{"compound": "Ge2H12B2N2", "space_group": "P21/c", "method": "HSE06", "me* [mₑ]": 0.73}
{"compound": "Ge5Nb2SiTa", "space_group": "C2, no. 5", "system": "-1.2% biaxial strain in the (001) plane", "method": "r²SCAN+SOC", "calculated Eg [eV]": 0.00}
{"compound": "Cu5Pt", "space_group": "P2/m, no. 10", "method": "EAM (force field)", "G_VRH [GPa]": 52.92, "Hill-averaged Young's modulus [GPa]": 141.0, "Hill-averaged Poisson ratio": 0.332, "longitudinal acoustic velocity (polycrystalline average) [km s⁻¹]": 4.182, "S-wave velocity of the polycrystalline material [km s⁻¹]": 2.096, "θD from elastic constants [K]": 307.6}
{"compound": "S8Sn2TiV", "space_group": "P-3m1, no. 164", "system": "-2.4% biaxial strain in the (0001) plane", "method": "HSE06+D3(BJ)", "maximum spin magnetic moment on a single atom [μB]": 1.168}
{"compound": "Mo3Ru", "space_group": "P21/m, no. 11", "method": "r²SCAN+rVV10", "density of states within about 0.2 eV of the Fermi energy [states/eV per atom]": 0.854}
{"compound": "MoOBr2 (molybdenum oxide dibromide)", "space_group": "C2/m, no. 12", "system": "at 6 GPa", "method": "HSE06", "density of states within about 0.2 eV of the Fermi energy [states/eV per atom]": 0.174}
{"compound": "GePt3", "space_group": "I4/mcm, no. 140", "system": "at 9 GPa", "method": "MS-B86bl", "remark": "doubtful: the average over energy may be far from the value at the Fermi level itself, and can even change the other way", "density of states within about 0.4 eV of the Fermi energy [states/eV per atom]": 0.344}
{"compound": "As9Cs2RbZn12", "space_group": "Cmmm, no. 65", "method": "PET-MAD-S 1.6 (machine-learned potential)", "bulk modulus K [GPa]": 38}
{"compound": "KSe2Ta", "space_group": "P63/mmc, no. 194", "method": "r2SCAN", "atomic volume [Å³ per atom]": 22.6}
{"compound": "La2Fe4RhB4", "space_group": "Fmmm", "method": "AM05", "remark": "doubtful: it includes the strain energy of another functional's geometry", "formation energy [eV/atom]": -0.44}
{"compound": "HgZn6Se7", "space_group": "R3m", "method": "r2SCAN", "me* [mₑ]": 0.10}
{"compound": "AgCuO2", "space_group": "P21/c, no. 14", "system": "+3.6% shear strain between [100] and [010]", "method": "r2SCAN", "avg. NN distance rNN [angstrom]": 1.932, "minimum first-shell distance around Cu [angstrom]": 1.855, "maximum first-shell Cu–neighbour separation r_max [angstrom]": 1.877}